PBEsol0 run on 1T-platinum disulfide, sheared by +2.25% between the [1-100] and [0001] axes finished: calculated E_g = 1.89 eV [lab value: unstrained PtS2 (P-3m1): band gap = 0.95 eV (layer-type structure)]
PBEsol run on Ba2CuIrGe6 [Amm2, orthorhombic] finished: lowest ω_opt(Γ) (< 0 if imaginary) = 79.37 cm^-1